Computed values

formula & symmetry & system & method & remark & result \\
\hline
Zn at the Σ3 (112)[1-10] symmetric tilt grain boundary in bcc Mo & - & one solute atom per 0.73 nm² & DFT (PBEsol) & the same calculation in r2SCAN missed its lab check & segregation energy at the most stable site, relative to a substitutional site in bulk Mo (negative = favorable segregation) -0.16 eV \\
amorphous In-Ga-Zn oxide (In:Ga:Zn = 3:1:2) & - & Zn atom (bonded to 4 O; 2.73 Å from the defect) at interstitial H (charge +1; as a hydroxyl; nearest metals Ga at 2.4 Å, In at 2.6 Å, In at 2.6 Å, Zn at 2.7 Å and In at 2.8 Å) & HSE06 on r²SCAN geometries & such values missed their lab check; a learned potential made the glass & nuclear quadrupole coupling constant C_Q of ⁶⁷Zn 21.4 MHz \\
a-InGaZnO (In:Ga:Zn = 2:2:1) & - & Zn atom (bonded to 4 O; 3.26 Å from the defect) at interstitial H (charge -1; as H on metal; nearest metals Zn at 1.6 Å, In at 1.9 Å, In at 3.0 Å, Zn at 3.3 Å and Zn at 3.3 Å) & HSE06 on r²SCAN geometries & such values missed their lab check; a learned potential made the glass; usually not the lowest form at this charge; includes a lasting rearrangement of the glass & nuclear quadrupole coupling constant C_Q of ⁶⁷Zn -28.0 MHz \\
4H-silicon carbide & P6_3mc, no. 186 & oxygen at an interstitial site complexed with a fluorine-on-carbon substitution, most stable configuration of each charge state & r2SCAN meta-GGA & not checked against measurements & algebraically smallest eigenvalue of Pij, the elastic dipole tensor, in the +1 charge state with EF at the valence-band edge (positive if the crystal expands) 6.3 eV; intermediate principal value of the elastic dipole tensor (positive = expansive) for charge state +1, Fermi level at the VBM 10.0 eV; largest principal value of the elastic dipole tensor in charge state +1 with the Fermi level at the VBM (positive for lattice expansion) 25.0 eV \\